DFT results

Ti2In5 (space group P4/mbm) by r²SCAN => electronic DOS in a window of about ±0.4 eV centered on the Fermi energy 0.618 states/eV per atom
Pd9Au2Zn (space group P4/mmm), Li substitutional on Pd (site 1 of 4), 1 out of 18 by r²SCAN => electronic DOS in a window of about ±0.4 eV centered on the Fermi energy 0.880 states/eV per atom
Hf3Rh2Al3 (space group P-62m), Ge substitutional on Al, 1 out of 9 by r²SCAN+SOC => electronic DOS in a window of about ±0.4 eV centered on the Fermi energy 0.420 states/eV per atom
Fe6B2Si (space group Immm) by r²SCAN => electronic DOS in a window of about ±0.4 eV centered on the Fermi energy 0.640 states/eV per atom, spin polarisation near the Fermi level -38.35 %, highest spin moment of any atom 2.295 Bohr magnetons
NbCo4Ni (space group F-43m), neutral Nb vacancy, 24 atoms per supercell by AM05 => electronic DOS in a window of about ±0.4 eV centered on the Fermi energy 1.456 states/eV per atom, spin polarisation near the Fermi level -62.20 %, net μ_spin per cell 23.08 Bohr magnetons, highest spin moment of any atom 1.473 Bohr magnetons
molybdenum monoboride (MoB) (space group C2/c), Mg substitutional on Mo, 1 out of 14 by AM05 => electronic DOS in a window of about ±0.4 eV centered on the Fermi energy 0.416 states/eV per atom
Ti2SnN (space group P6_3/mmc), As substitutional on Sn, 1 out of 8 by HSEsol => electronic DOS in a window of about ±0.4 eV centered on the Fermi energy 0.472 states/eV per atom
MgRh6SiAs3 (space group P-6m2) by SG4 => electronic DOS in a window of about ±0.4 eV centered on the Fermi energy 0.464 states/eV per atom
LaCdInGaAl4 (space group P4mm) by r²SCAN => electronic DOS in a window of about ±0.4 eV centered on the Fermi energy 0.340 states/eV per atom
Sc3CoIn (space group P63/mmc) by r²SCAN+rVV10 => electronic DOS in a window of about ±0.4 eV centered on the Fermi energy 0.771 states/eV per atom
Hf6Ta2C5N3 (space group Pm) by r²SCAN => electronic DOS in a window of about ±0.4 eV centered on the Fermi energy 0.257 states/eV per atom
MoSi2-type Ti2Pd (space group I4/mmm), Mg substitutional on Pd, 1 out of 9 by r²SCAN => electronic DOS in a window of about ±0.4 eV centered on the Fermi energy 0.725 states/eV per atom
La3ZnO6 (space group Cmc21), neutral La vacancy (site 1 of 2), 40-atom cell by r²SCAN+SOC => electronic DOS in a window of about ±0.4 eV centered on the Fermi energy 0.890 states/eV per atom
Hf2In (space group P2_1/m) by HSEsol => electronic DOS in a window of about ±0.4 eV centered on the Fermi energy 0.545 states/eV per atom
MgRh2BiO6 (space group R3), neutral Rh vacancy (site 1 of 2), 40-atom cell by GGA-PBEsol (remark: doubtful: the average over energy may be far from the value at the Fermi level itself, and can even change the other way) => electronic DOS in a window of about ±0.4 eV centered on the Fermi energy 0.375 states/eV per atom
Ta4Nb3C7 (space group R-3m), Ti substitutional on Ta (site 1 of 2), Ti doping level: 25% by r²SCAN => electronic DOS in a window of about ±0.4 eV centered on the Fermi energy 0.320 states/eV per atom